Relaxed structures from a DFT study of these cases:
- a P vacancy with added H near the interface of pseudomorphic In0.5Ga0.5As on InP(001)
- a P vacancy near the interface of pseudomorphic In0.5Ga0.5As on InP(001)

They can include metastable forms and reference structures, such as a clean host or a free molecule. Learned potentials proposed many of the starting structures, and made any amorphous part.

A periodic cell (As56Ga24HIn72P39, charge -2), relaxed in HSE06:
192
Lattice="11.8138 0 0 0 11.8138 0 0 0 35.5036" pbc="T T T"
As 4.385 1.561 0.736
As 10.291 1.559 0.737
As 1.54 4.338 0.736
As 7.445 4.337 0.735
As 4.385 7.466 0.737
As 10.292 7.468 0.735
As 1.538 10.244 0.734
As 7.447 10.245 0.737
Ga 2.959 2.954 2.215
Ga 8.866 2.953 2.214
In 0.006 5.905 2.183
In 5.913 5.903 2.184
Ga 2.958 8.859 2.214
Ga 8.867 8.86 2.214
In 0.006 11.81 2.183
In 5.913 11.811 2.183
As 1.593 1.47 3.67
As 7.501 1.469 3.671
As 4.306 4.454 3.674
As 10.214 4.453 3.67
As 1.594 7.376 3.671
As 7.5 7.376 3.671
As 4.306 10.36 3.67
As 10.213 10.36 3.672
In 5.902 2.962 5.135
In 11.808 2.964 5.136
In 5.9 8.869 5.136
In 11.808 8.869 5.135
Ga 2.948 0.012 5.156
Ga 8.854 0.012 5.16
Ga 2.947 5.919 5.161
Ga 8.854 5.918 5.156
As 4.308 1.495 6.616
As 10.214 1.497 6.618
As 1.567 4.452 6.619
As 7.477 4.451 6.614
As 4.306 7.405 6.62
As 10.213 7.402 6.615
As 1.569 10.36 6.613
As 7.474 10.358 6.617
In 5.888 0.022 8.11
In 11.798 0.023 8.107
Ga 2.937 2.977 8.088
Ga 8.842 2.979 8.089
In 5.891 5.927 8.106
In 11.794 5.933 8.111
Ga 2.931 8.889 8.089
Ga 8.841 8.883 8.087
As 1.567 1.517 9.562
As 7.47 1.521 9.563
As 4.29 4.452 9.561
As 10.193 4.454 9.565
As 1.555 7.437 9.564
As 7.472 7.423 9.562
As 4.286 10.363 9.566
As 10.196 10.359 9.559
Ga 2.923 0.038 11.046
Ga 8.833 0.035 11.03
Ga 2.92 5.948 11.023
Ga 8.828 5.942 11.043
In 5.877 2.987 11.065
In 11.789 2.99 11.057
In 5.874 8.889 11.056
In 11.776 8.904 11.073
As 4.28 1.51 12.522
As 10.197 1.499 12.501
As 1.549 4.504 12.497
As 7.448 4.494 12.518
As 4.277 7.405 12.502
As 10.183 7.41 12.52
As 1.543 10.406 12.523
As 7.454 10.396 12.496
In 5.867 0.032 14.02
In 11.782 0.071 14.049
Ga 2.909 3.027 13.973
Ga 8.833 2.998 13.955
In 5.846 5.95 14.039
In 11.788 5.964 14.032
Ga 2.904 8.893 13.969
Ga 8.794 8.902 13.975
As 7.46 1.559 15.43
As 10.181 4.454 15.44
As 4.257 10.348 15.44
As 10.184 10.339 15.434
As 1.539 1.628 15.471
As 4.243 4.468 15.494
As 1.566 7.455 15.477
As 7.401 7.484 15.47
Ga 8.824 0.04 16.855
Ga 2.89 0.063 16.858
Ga 8.808 5.973 16.859
In 5.863 2.998 16.963
In 11.8 3.116 17.044
Ga 2.899 5.97 17.009
In 5.753 8.876 17.041
In 11.771 8.909 16.992
As 10.236 1.446 18.318
As 1.557 10.47 18.342
As 7.386 10.475 18.317
As 4.32 1.418 18.36
As 7.408 4.58 18.356
As 10.252 7.268 18.352
As 1.431 4.721 18.57
As 4.175 7.41 18.567
In 8.825 8.885 19.841
In 11.788 0.038 19.888
In 2.907 3 19.928
In 8.824 2.976 19.91
In 5.889 0.031 19.961
In 5.859 5.957 19.971
In 2.625 8.933 20.315
In 11.739 6.22 20.353
P 10.347 10.31 21.304
P 7.432 1.447 21.399
P 1.488 1.458 21.401
P 4.549 4.298 21.405
P 10.318 4.347 21.417
P 7.418 7.389 21.4
P 4.502 10.335 21.423
H 2.266 6.774 21.778
In 0.27 8.573 22.133
In 8.925 11.751 22.834
In 0.017 2.915 22.876
In 5.99 2.871 22.91
In 3.119 5.759 22.906
In 8.916 5.889 22.882
In 5.952 8.844 22.885
In 2.974 11.756 22.881
P 1.444 10.14 24.146
P 10.521 7.42 24.158
P 10.385 1.403 24.347
P 4.463 1.425 24.362
P 1.532 4.369 24.353
P 7.437 4.397 24.364
P 4.515 7.326 24.371
P 7.458 10.299 24.352
In 0.027 5.911 25.723
In 2.958 8.831 25.724
In 9.005 8.782 25.711
In 0.082 11.662 25.7
In 2.99 2.897 25.824
In 8.921 2.904 25.801
In 5.977 5.868 25.837
In 5.956 11.76 25.802
P 1.5 1.379 27.247
P 7.424 1.439 27.285
P 4.469 4.393 27.297
P 10.401 4.408 27.255
P 1.515 7.347 27.258
P 7.483 7.361 27.261
P 4.455 10.278 27.256
P 10.393 10.287 27.265
In 0.046 2.898 28.702
In 5.947 2.915 28.748
In 2.982 5.881 28.734
In 8.92 5.867 28.734
In 0.047 8.817 28.729
In 5.961 8.818 28.706
In 2.995 11.762 28.73
In 8.912 11.767 28.723
P 4.454 1.446 30.224
P 10.368 1.454 30.214
P 1.51 4.382 30.211
P 7.429 4.397 30.224
P 4.467 7.365 30.213
P 10.374 7.359 30.23
P 1.516 10.294 30.228
P 7.422 10.298 30.215
In 2.982 2.925 31.703
In 8.896 2.923 31.704
In 0.035 5.869 31.67
In 5.939 5.881 31.667
In 2.992 8.831 31.705
In 8.891 8.831 31.703
In 0.033 11.786 31.667
In 5.941 11.781 31.668
P 1.492 1.437 33.178
P 7.401 1.436 33.174
P 4.458 4.432 33.173
P 10.366 4.43 33.18
P 1.498 7.339 33.174
P 7.4 7.345 33.177
P 4.461 10.339 33.18
P 10.365 10.34 33.174
In 0.021 2.935 34.63
In 5.927 2.936 34.624
In 0.022 8.841 34.622
In 5.928 8.843 34.63
In 2.976 5.889 34.673
In 8.881 5.891 34.674
In 2.974 11.798 34.674
In 8.882 11.797 34.672

A periodic cell (As56Ga24HIn72P39, charge -1, net moment 1 μB), relaxed in HSE06:
192
Lattice="11.8138 0 0 0 11.8138 0 0 0 35.5036" pbc="T T T"
As 4.372 1.557 0.74
As 10.277 1.555 0.741
As 1.527 4.335 0.74
As 7.432 4.334 0.739
As 4.372 7.463 0.741
As 10.279 7.463 0.739
As 1.525 10.239 0.737
As 7.433 10.242 0.74
Ga 8.855 2.949 2.219
Ga 2.949 2.95 2.219
In 5.903 5.901 2.189
In 11.81 5.902 2.187
Ga 2.948 8.856 2.218
Ga 8.856 8.857 2.219
In 5.903 11.809 2.188
In 11.81 11.807 2.187
As 1.587 1.464 3.675
As 7.494 1.463 3.675
As 4.299 4.448 3.677
As 10.207 4.448 3.674
As 1.587 7.37 3.675
As 7.494 7.37 3.675
As 4.3 10.355 3.674
As 10.207 10.354 3.676
In 5.897 2.958 5.137
In 11.805 2.96 5.138
In 5.897 8.866 5.137
In 11.804 8.865 5.137
Ga 2.944 0.007 5.16
Ga 8.85 0.006 5.162
Ga 2.943 5.913 5.163
Ga 8.851 5.913 5.16
As 4.308 1.488 6.62
As 10.214 1.49 6.62
As 1.568 4.445 6.624
As 7.477 4.442 6.618
As 4.307 7.397 6.622
As 10.214 7.396 6.62
As 1.569 10.35 6.618
As 7.474 10.35 6.621
In 5.891 0.016 8.11
In 11.8 0.016 8.105
Ga 2.939 2.969 8.089
Ga 8.844 2.97 8.09
In 5.893 5.921 8.105
In 11.798 5.927 8.112
Ga 2.937 8.879 8.09
Ga 8.845 8.876 8.089
As 1.572 1.506 9.565
As 7.477 1.51 9.568
As 4.297 4.444 9.565
As 10.2 4.445 9.567
As 1.568 7.424 9.571
As 7.478 7.412 9.564
As 4.293 10.352 9.569
As 10.202 10.352 9.563
Ga 2.931 0.027 11.041
Ga 8.842 0.026 11.033
Ga 2.933 5.934 11.03
Ga 8.838 5.933 11.039
In 5.886 2.98 11.062
In 11.796 2.981 11.053
In 5.885 8.881 11.053
In 11.793 8.899 11.065
As 4.292 1.495 12.519
As 10.208 1.492 12.508
As 1.563 4.481 12.505
As 7.463 4.482 12.521
As 4.294 7.397 12.51
As 10.207 7.397 12.511
As 1.552 10.402 12.53
As 7.469 10.381 12.503
In 5.881 0.025 14.012
Ga 2.921 2.994 13.972
Ga 8.846 2.989 13.958
In 5.868 5.94 14.037
In 11.802 5.947 14.02
Ga 2.918 8.887 13.962
Ga 8.833 8.891 13.959
In 11.795 0.071 14.054
As 7.477 1.544 15.435
As 10.206 4.439 15.45
As 4.269 10.344 15.441
As 10.2 10.335 15.443
As 1.553 1.609 15.504
As 4.261 4.439 15.479
As 1.576 7.444 15.468
As 7.467 7.457 15.457
Ga 2.903 0.032 16.888
Ga 8.846 0.041 16.865
Ga 8.844 5.944 16.878
In 5.876 2.979 16.955
Ga 2.91 5.939 16.957
In 5.841 8.891 16.966
In 11.785 8.895 16.98
In 0.001 3.111 17.066
As 10.273 1.419 18.349
As 7.396 10.487 18.331
As 4.318 1.421 18.37
As 7.444 4.539 18.352
As 4.324 7.325 18.424
As 10.26 7.294 18.377
As 1.562 10.416 18.39
As 1.449 4.753 18.583
In 11.806 0 19.931
In 2.901 3.005 19.926
In 8.863 2.972 19.921
In 8.807 8.891 19.856
In 5.868 0.025 19.965
In 5.909 5.912 19.959
In 2.838 8.763 20.113
In 11.784 6.312 20.346
P 10.324 10.302 21.347
P 1.47 1.478 21.404
P 7.406 1.47 21.397
P 4.511 4.336 21.399
P 10.343 4.42 21.403
P 7.395 7.394 21.406
P 4.459 10.298 21.412
H 2.671 7.22 21.641
In 11.8 8.501 22.442
In 3.124 5.908 22.836
In 2.926 11.738 22.849
In 8.893 11.785 22.844
In 5.929 2.874 22.908
In 0.01 2.964 22.87
In 8.84 5.851 22.882
In 5.937 8.852 22.9
P 1.413 10.102 24.126
P 4.404 1.411 24.34
P 10.375 1.436 24.328
P 1.532 4.471 24.28
P 10.352 7.351 24.291
P 7.386 4.371 24.372
P 4.522 7.35 24.404
P 7.422 10.333 24.353
In 2.936 8.822 25.745
In 0.038 11.662 25.681
In 2.95 2.939 25.776
In 8.894 2.899 25.811
In 0.014 5.893 25.765
In 8.899 8.822 25.784
In 5.908 11.779 25.81
In 5.954 5.857 25.862
P 1.473 1.393 27.2
P 7.392 1.44 27.286
P 4.431 4.386 27.292
P 10.371 4.4 27.265
P 1.486 7.352 27.27
P 7.43 7.357 27.299
P 4.417 10.29 27.257
P 10.367 10.3 27.267
In 0.02 2.884 28.703
In 2.955 5.876 28.747
In 0.019 8.826 28.744
In 5.909 8.826 28.732
In 2.958 11.787 28.723
In 8.881 11.775 28.738
In 5.917 2.917 28.755
In 8.899 5.87 28.756
P 4.426 1.448 30.224
P 10.344 1.453 30.219
P 1.482 4.372 30.208
P 7.401 4.397 30.226
P 4.43 7.362 30.225
P 10.353 7.364 30.236
P 1.493 10.309 30.223
P 7.394 10.299 30.216
In 2.959 2.926 31.712
In 8.872 2.926 31.712
In 0.015 5.867 31.676
In 5.916 5.883 31.678
In 2.961 8.839 31.713
In 8.865 8.834 31.713
In 0.009 11.788 31.678
In 5.915 11.784 31.675
P 1.472 1.436 33.181
P 7.38 1.435 33.176
P 4.438 4.431 33.176
P 10.346 4.429 33.181
P 1.476 7.338 33.175
P 7.379 7.343 33.181
P 4.44 10.339 33.181
P 10.344 10.338 33.178
In 0.003 2.935 34.636
In 5.91 2.936 34.631
In 0.002 8.84 34.628
In 5.91 8.843 34.636
In 2.959 5.891 34.679
In 8.864 5.89 34.68
In 2.956 11.798 34.681
In 8.863 11.798 34.679

A periodic cell (As56Ga24HIn72P40, charge -1), relaxed in r2SCAN:
193
Lattice="11.8138 0 0 0 11.8138 0 0 0 35.5036" pbc="T T T"
As 4.37 1.568 0.769
As 10.278 1.562 0.757
As 1.527 4.333 0.779
As 7.44 4.337 0.773
As 4.363 7.476 0.756
As 10.28 7.479 0.766
As 1.528 10.239 0.763
As 7.435 10.237 0.779
In 5.904 0.002 2.203
Ga 8.862 2.947 2.232
Ga 2.954 2.952 2.241
In 5.899 5.91 2.193
In 11.807 5.908 2.202
Ga 2.951 8.858 2.232
Ga 8.86 8.854 2.24
In 11.811 11.812 2.196
As 1.6 1.455 3.687
As 7.509 1.458 3.688
As 4.305 4.449 3.688
As 10.208 4.445 3.687
As 1.601 7.365 3.687
As 7.505 7.361 3.687
As 4.302 10.353 3.686
As 10.211 10.354 3.687
In 0 2.953 5.133
In 5.908 2.955 5.134
In 0 8.861 5.134
In 5.906 8.861 5.133
Ga 8.861 -0.001 5.162
Ga 2.953 5.907 5.162
Ga 8.857 5.903 5.162
Ga 2.952 11.812 5.162
As 4.318 1.478 6.615
As 10.225 1.478 6.617
As 1.588 4.429 6.617
As 7.494 4.428 6.62
As 4.318 7.386 6.617
As 10.224 7.384 6.615
As 1.588 10.335 6.618
As 7.495 10.336 6.617
In 0.001 0.002 8.091
In 5.907 0.002 8.089
Ga 2.954 2.954 8.073
Ga 8.861 2.954 8.075
In 0 5.908 8.089
In 5.907 5.909 8.091
Ga 2.954 8.861 8.074
Ga 8.861 8.861 8.072
As 1.598 1.486 9.548
As 7.504 1.486 9.548
As 4.311 4.424 9.547
As 10.219 4.424 9.548
As 1.597 7.392 9.547
As 7.504 7.393 9.548
As 4.312 10.331 9.548
As 10.218 10.331 9.547
Ga 2.956 0.003 11.005
Ga 8.862 0.003 11.005
In 0.002 2.956 11.024
In 5.909 2.956 11.024
Ga 2.955 5.91 11.005
Ga 8.863 5.91 11.005
In 0.002 8.863 11.024
In 5.909 8.863 11.024
As 4.321 1.463 12.479
As 10.227 1.463 12.479
As 1.591 4.45 12.478
As 7.498 4.45 12.477
As 4.321 7.37 12.479
As 10.228 7.37 12.479
As 1.591 10.357 12.478
As 7.498 10.357 12.478
Ga 2.957 2.958 13.916
Ga 8.863 2.958 13.916
Ga 2.956 8.865 13.916
Ga 8.864 8.865 13.915
In 0.004 0.004 13.981
In 5.911 0.004 13.981
In 0.004 5.912 13.98
In 5.911 5.91 13.981
As 1.606 1.516 15.408
As 7.512 1.517 15.409
As 4.309 4.4 15.409
As 10.216 4.401 15.407
As 1.606 7.423 15.409
As 7.513 7.423 15.407
As 4.308 10.307 15.408
As 10.215 10.307 15.409
Ga 2.958 0.006 16.84
Ga 8.865 0.007 16.84
Ga 2.96 5.913 16.84
Ga 8.867 5.915 16.839
In 0.003 2.958 16.917
In 5.909 2.957 16.921
In 0.004 8.865 16.92
In 5.91 8.865 16.917
As 4.366 1.378 18.333
As 10.276 1.38 18.329
As 1.548 4.538 18.324
As 7.456 4.54 18.322
As 4.368 7.288 18.329
As 10.275 7.288 18.332
As 1.548 10.446 18.327
As 7.454 10.446 18.324
In 0.008 0.006 19.946
In 5.912 0 19.945
In 2.952 2.96 19.895
In 8.867 2.966 19.89
In 0.012 5.914 19.944
In 5.918 5.914 19.94
In 2.958 8.87 19.896
In 8.866 8.875 19.894
P 1.47 1.509 21.395
P 7.384 1.507 21.376
P 4.442 4.415 21.376
P 10.357 4.412 21.383
P 1.478 7.416 21.39
P 7.381 7.423 21.383
P 4.443 10.316 21.394
P 10.349 10.325 21.391
In 8.874 5.923 22.839
In 2.959 0.008 22.859
In 8.881 0.033 22.859
In 11.798 2.946 22.915
In 5.912 2.961 22.879
In 2.983 5.928 22.857
In 5.898 8.848 22.913
In 0.006 8.869 22.899
P 4.434 1.48 24.343
P 1.502 4.444 24.314
P 7.398 4.451 24.295
P 10.339 7.384 24.349
P 1.488 10.354 24.348
P 7.394 10.365 24.314
P 10.298 1.507 24.381
P 4.457 7.348 24.378
In 11.806 0.022 25.818
In 2.949 2.962 25.824
In 0.052 5.923 25.812
In 2.971 8.857 25.817
In 8.874 8.912 25.811
In 5.914 11.809 25.824
In 8.801 3.048 25.914
In 5.992 5.858 25.907
P 7.389 1.437 27.307
P 1.492 1.466 27.297
P 4.395 4.439 27.306
P 10.468 4.41 27.277
H 7.476 4.513 27.349
P 1.484 7.41 27.306
P 7.362 7.509 27.276
P 10.363 10.346 27.306
P 4.419 10.354 27.297
In 8.62 5.663 28.529
In 5.97 3.015 28.734
In 2.952 -0.001 28.791
In 0.051 2.945 28.793
In 2.94 5.916 28.783
In 11.76 8.808 28.808
In 5.899 8.91 28.791
In 8.869 11.8 28.785
P 10.212 7.274 30.139
P 4.442 1.505 30.226
P 1.463 10.31 30.244
P 10.338 1.492 30.257
P 1.491 4.433 30.283
P 4.431 7.398 30.256
P 7.397 10.339 30.282
P 7.364 4.394 30.366
In 5.895 0.019 31.701
In 2.971 2.943 31.742
In 5.892 5.919 31.746
In 11.754 5.936 31.656
In 8.889 8.803 31.695
In 2.943 8.857 31.744
In 11.811 11.804 31.704
In 8.873 2.938 31.791
P 1.471 1.449 33.204
P 7.373 1.437 33.232
P 4.421 4.451 33.231
P 10.358 4.459 33.221
P 1.446 7.349 33.189
P 7.382 7.373 33.22
P 10.332 10.338 33.19
P 4.432 10.362 33.204
In 11.811 8.858 34.645
In 0.008 2.951 34.657
In 5.907 2.955 34.664
In 2.925 5.906 34.706
In 8.858 5.904 34.709
In 5.905 8.868 34.656
In 2.95 11.81 34.707
In 8.859 11.786 34.707

A periodic cell (As56Ga24HIn72P40, charge -1), relaxed in r2SCAN:
193
Lattice="11.8138 0 0 0 11.8138 0 0 0 35.5036" pbc="T T T"
As 4.38 1.576 0.764
As 10.286 1.578 0.78
As 1.545 4.339 0.756
As 7.441 4.337 0.766
As 4.38 7.482 0.779
As 10.281 7.478 0.773
As 1.538 10.247 0.769
As 7.444 10.254 0.757
In 0.004 0 2.203
In 5.91 0.003 2.196
Ga 2.957 2.957 2.233
Ga 8.861 2.961 2.241
In 0.009 5.905 2.193
In 5.914 5.907 2.203
Ga 2.954 8.864 2.241
Ga 8.86 8.868 2.233
As 1.606 1.462 3.686
As 7.51 1.461 3.687
As 4.307 4.45 3.687
As 10.217 4.454 3.688
As 1.603 7.366 3.688
As 7.513 7.37 3.688
As 4.308 10.36 3.687
As 10.212 10.357 3.688
In 0.002 2.955 5.133
In 5.907 2.954 5.134
In 0 8.86 5.134
In 5.908 8.862 5.133
Ga 2.956 0.003 5.163
Ga 8.861 0.002 5.163
Ga 2.955 5.908 5.163
Ga 8.865 5.912 5.162
As 4.32 1.48 6.619
As 10.227 1.48 6.617
As 1.59 4.429 6.617
As 7.498 4.431 6.615
As 4.32 7.386 6.617
As 10.227 7.387 6.62
As 1.59 10.336 6.615
As 7.496 10.336 6.617
In 0 0 8.09
In 5.907 0 8.091
Ga 2.954 2.954 8.074
Ga 8.861 2.954 8.073
In 0.001 5.906 8.091
In 5.908 5.907 8.089
Ga 2.954 8.861 8.073
Ga 8.86 8.861 8.075
As 1.596 1.484 9.548
As 7.504 1.484 9.547
As 4.311 4.423 9.548
As 10.217 4.422 9.548
As 1.597 7.391 9.548
As 7.503 7.391 9.548
As 4.31 10.329 9.548
As 10.218 10.33 9.548
Ga 8.859 -0.001 11.005
In -0.001 2.952 11.025
In 5.906 2.952 11.024
Ga 2.953 5.906 11.005
Ga 8.859 5.905 11.005
In -0.001 8.859 11.024
In 5.906 8.859 11.025
Ga 2.952 11.812 11.005
As 4.317 1.458 12.478
As 10.224 1.458 12.479
As 1.587 4.446 12.479
As 7.494 4.445 12.479
As 4.317 7.365 12.479
As 10.224 7.365 12.478
As 1.587 10.352 12.479
As 7.495 10.352 12.479
Ga 8.858 2.95 13.916
Ga 2.952 2.951 13.916
Ga 2.951 8.857 13.916
Ga 8.859 8.857 13.916
In 5.904 5.904 13.981
In 11.811 5.905 13.981
In 5.904 11.811 13.981
In 11.811 11.811 13.981
As 1.599 1.508 15.408
As 7.506 1.508 15.409
As 4.302 4.392 15.409
As 10.209 4.392 15.407
As 1.599 7.415 15.409
As 7.506 7.414 15.407
As 4.302 10.299 15.408
As 10.21 10.299 15.409
Ga 2.948 5.902 16.84
Ga 8.854 5.9 16.839
Ga 2.95 11.809 16.84
Ga 8.856 11.808 16.84
In 5.904 2.95 16.92
In 11.811 2.951 16.917
In -0.001 8.859 16.921
In 5.905 8.857 16.917
As 4.36 1.37 18.327
As 10.268 1.369 18.324
As 1.54 4.527 18.329
As 7.446 4.527 18.332
As 4.36 7.277 18.324
As 10.265 7.275 18.322
As 1.542 10.437 18.333
As 7.445 10.435 18.33
In 11.809 0.001 19.945
In 2.95 2.945 19.896
In 8.856 2.941 19.894
In 5.896 5.901 19.944
In 11.803 5.901 19.94
In 8.855 8.849 19.89
In 2.956 8.855 19.896
In 5.899 11.809 19.946
P 1.464 1.499 21.394
P 7.371 1.491 21.391
P 4.429 4.4 21.39
P 10.34 4.393 21.384
P 1.465 7.401 21.376
P 7.364 7.404 21.383
P 4.437 10.307 21.395
P 10.337 10.309 21.376
In 8.847 5.894 22.84
In 5.901 2.947 22.899
In 0.009 2.967 22.913
In 2.925 5.888 22.856
In 5.922 8.87 22.915
In 11.808 8.855 22.881
In 2.948 11.807 22.859
In 8.84 11.783 22.859
P 4.419 1.462 24.348
P 10.327 1.451 24.315
P 7.382 4.432 24.349
P 4.405 7.373 24.314
P 10.323 7.364 24.298
P 1.472 10.336 24.344
P 1.453 4.466 24.376
P 7.422 10.31 24.381
In 11.806 0.007 25.824
In 8.846 2.905 25.812
In 2.936 2.958 25.818
In 5.855 5.893 25.811
In 2.959 8.854 25.825
In 5.914 11.794 25.818
In 11.733 5.955 25.904
In 8.917 8.77 25.914
P 1.486 1.463 27.298
P 7.357 1.47 27.306
P 10.359 4.309 27.276
P 4.423 4.406 27.306
P 1.512 7.376 27.306
P 7.252 7.406 27.278
P 4.415 10.351 27.298
P 10.331 10.378 27.307
H 10.247 7.309 27.354
In 9.102 6.155 28.528
In 11.749 8.798 28.733
In 2.954 0.003 28.791
In 8.851 0.016 28.784
In 0.007 2.907 28.792
In 5.961 3.009 28.808
In 2.968 5.901 28.784
In 5.855 8.872 28.794
P 7.509 4.542 30.138
P 4.444 1.506 30.244
P 1.464 10.31 30.225
P 10.323 1.477 30.282
P 1.476 4.418 30.256
P 4.416 7.383 30.284
P 7.383 10.324 30.257
P 10.356 7.421 30.368
In 5.91 0.012 31.704
In 2.964 2.958 31.745
In 8.831 3.013 31.695
In 0.014 5.896 31.747
In 5.967 5.88 31.656
In 2.935 8.873 31.742
In 0.012 11.796 31.701
In 8.847 8.878 31.792
P 1.475 1.453 33.204
P 7.389 1.478 33.19
P 10.338 4.442 33.221
P 4.461 4.466 33.189
P 1.486 7.364 33.231
P 7.363 7.356 33.222
P 4.436 10.366 33.205
P 10.348 10.379 33.232
In 5.91 2.958 34.645
In 2.957 0.005 34.707
In 8.862 0.03 34.707
In 0.002 2.947 34.656
In 2.982 5.91 34.706
In 8.863 5.911 34.71
In 0 8.861 34.664
In 5.899 8.864 34.658

A periodic cell (As56Ga24HIn72P40, net moment 1 μB), relaxed in r2SCAN:
193
Lattice="11.8138 0 0 0 11.8138 0 0 0 35.5036" pbc="T T T"
As 4.369 1.573 0.776
As 10.279 1.575 0.778
As 1.528 4.338 0.778
As 7.436 4.342 0.779
As 4.372 7.482 0.778
As 10.275 7.481 0.779
As 1.53 10.248 0.776
As 7.434 10.245 0.778
In 5.902 0.004 2.213
In 11.811 0.004 2.214
Ga 2.949 2.956 2.25
In 5.904 5.912 2.215
In 11.809 5.91 2.214
Ga 2.95 8.865 2.249
Ga 8.857 2.958 2.25
Ga 8.854 8.864 2.252
As 1.598 1.463 3.695
As 7.505 1.463 3.693
As 4.3 4.452 3.693
As 10.207 4.452 3.696
As 1.598 7.37 3.693
As 7.505 7.37 3.697
As 4.3 10.359 3.695
As 10.207 10.359 3.693
In 5.902 2.958 5.143
In 11.81 2.958 5.144
In 5.902 8.865 5.144
In 11.809 8.865 5.142
Ga 2.949 0.004 5.171
Ga 8.856 0.004 5.17
Ga 2.949 5.911 5.17
Ga 8.856 5.911 5.172
As 4.314 1.482 6.621
As 10.221 1.482 6.621
As 1.584 4.434 6.621
As 7.49 4.433 6.622
As 4.314 7.389 6.621
As 10.221 7.389 6.622
As 1.584 10.34 6.621
As 7.491 10.341 6.621
In 5.902 0.004 8.094
In 11.809 0.005 8.095
Ga 2.949 2.958 8.077
Ga 8.856 2.958 8.077
In 5.902 5.912 8.095
In 11.809 5.911 8.095
Ga 2.949 8.865 8.077
Ga 8.856 8.865 8.077
As 1.592 1.489 9.549
As 7.499 1.489 9.548
As 4.306 4.427 9.549
As 10.213 4.427 9.549
As 1.593 7.396 9.549
As 7.499 7.396 9.549
As 4.306 10.334 9.549
As 10.213 10.334 9.549
Ga 2.949 0.004 11.003
Ga 8.856 0.005 11.004
In 5.902 2.958 11.022
In 11.809 2.958 11.023
Ga 2.949 5.911 11.004
Ga 8.856 5.911 11.003
In 5.902 8.865 11.023
In 11.81 8.865 11.022
As 4.314 1.464 12.476
As 10.22 1.465 12.477
As 1.585 4.452 12.477
As 7.491 4.45 12.476
As 4.314 7.371 12.477
As 10.222 7.371 12.475
As 1.585 10.357 12.476
As 7.492 10.358 12.477
Ga 2.95 2.958 13.909
Ga 8.856 2.958 13.91
Ga 2.949 8.865 13.91
Ga 8.858 8.865 13.908
In 5.903 0.005 13.975
In 11.81 0.004 13.973
In 5.902 5.909 13.973
In 11.81 5.912 13.975
As 1.599 1.514 15.401
As 7.505 1.515 15.405
As 4.301 4.399 15.404
As 10.207 4.402 15.403
As 1.598 7.422 15.405
As 7.508 7.419 15.398
As 4.301 10.308 15.403
As 10.209 10.307 15.404
Ga 2.949 0.005 16.829
Ga 8.857 0.004 16.83
Ga 2.95 5.91 16.83
Ga 8.856 5.912 16.83
In 5.903 2.958 16.909
In 11.811 2.957 16.902
In 5.907 8.861 16.898
In 11.81 8.865 16.909
As 4.358 1.378 18.322
As 10.269 1.381 18.319
As 1.537 4.535 18.319
As 7.445 4.539 18.323
As 4.367 7.284 18.316
As 10.264 7.287 18.323
As 1.54 10.445 18.322
As 7.447 10.436 18.316
In 11.811 0.009 19.928
In 2.946 2.958 19.878
In 8.861 2.962 19.875
In 5.902 5.911 19.933
In 11.806 5.908 19.927
In 2.962 8.867 19.868
In 8.857 8.866 19.882
In 5.901 11.806 19.92
P 1.466 1.506 21.384
P 7.377 1.492 21.358
P 4.429 4.408 21.379
P 10.338 4.413 21.386
P 1.48 7.408 21.358
P 7.374 7.411 21.386
P 4.434 10.316 21.386
P 10.342 10.322 21.38
In 2.949 0.005 22.845
In 8.861 0.016 22.834
In 2.938 5.907 22.835
In 5.903 2.932 22.854
In 11.809 2.959 22.886
In 8.854 5.914 22.852
In 0.023 8.865 22.854
In 5.906 8.862 22.887
P 4.416 1.479 24.336
P 10.323 1.48 24.344
P 1.472 4.447 24.344
P 7.368 4.411 24.308
P 4.392 7.395 24.332
P 10.36 7.398 24.307
P 1.473 10.354 24.336
P 7.371 10.379 24.331
In 0 0.016 25.819
In 5.887 0.018 25.83
In 2.938 2.954 25.818
In 8.85 2.967 25.826
In 5.814 5.845 25.758
In 11.801 5.918 25.826
In 2.936 8.88 25.829
In 8.924 8.955 25.756
H 8.527 6.244 26.19
P 7.672 7.096 27.014
P 1.486 1.467 27.302
P 7.378 1.483 27.302
P 4.401 4.424 27.317
P 10.362 4.407 27.312
P 1.469 7.388 27.302
P 4.432 10.337 27.299
P 10.346 10.368 27.316
In 5.942 8.824 28.739
In 8.849 0.014 28.8
In 0.019 2.935 28.78
In 5.904 2.955 28.78
In 2.94 5.919 28.801
In 11.812 8.863 28.78
In 2.961 11.806 28.785
In 8.926 5.842 28.882
P 4.423 1.487 30.26
P 10.333 1.492 30.266
P 1.476 4.421 30.266
P 7.37 4.41 30.29
P 4.423 7.399 30.26
P 10.343 7.411 30.29
P 1.48 10.33 30.26
P 7.384 10.329 30.258
In 5.907 0.002 31.718
In 11.811 0.001 31.72
In 0.008 5.908 31.737
In 5.888 5.919 31.731
In 8.859 2.945 31.778
In 2.953 2.956 31.762
In 2.949 8.86 31.761
In 8.85 8.879 31.773
P 1.468 1.456 33.216
P 7.372 1.451 33.229
P 4.43 4.454 33.225
P 10.339 4.457 33.222
P 1.47 7.364 33.231
P 7.373 7.365 33.221
P 4.433 10.364 33.215
P 10.343 10.367 33.225
In 2.951 0.003 34.723
In 8.858 0.002 34.733
In 5.904 2.958 34.677
In 11.812 2.955 34.672
In 2.951 5.909 34.733
In 8.856 5.911 34.728
In 5.901 8.866 34.672
In 11.809 8.863 34.678
